Computed values

[PBEsol] Co3Al2Si (P4/mmm, no. 123): elastic shear modulus = 105 GPa, Young's modulus (Y) = 270 GPa
[r²SCAN+rVV10] Mg3(BO3)(OH)2F (Pm): elastic shear modulus = 66 GPa, Young's modulus (Y) = 167 GPa
[r²SCAN] BaNi12Si6 (R-3m, no. 166): elastic shear modulus = 48.7 GPa, Young's modulus (Y) = 128 GPa
[r²SCAN+D4] C6H4P4N2F8 (P-1, no. 2): elastic shear modulus = 4 GPa, Young's modulus (Y) = 10 GPa
[r²SCAN+U] perovskite LaYO3: elastic shear modulus = 65 GPa, Young's modulus (Y) = 170 GPa
[r²SCAN] Ag2CuSbS4 (I-42m, no. 121): elastic shear modulus = 18 GPa, Young's modulus (Y) = 48.5 GPa
[r²SCAN+U] NiV2Te2O10 (P-1): elastic shear modulus = 56 GPa, Young's modulus (Y) = 133 GPa
[r²SCAN+rVV10] KCu2S3 (Cmcm): elastic shear modulus = 14 GPa, Young's modulus (Y) = 37 GPa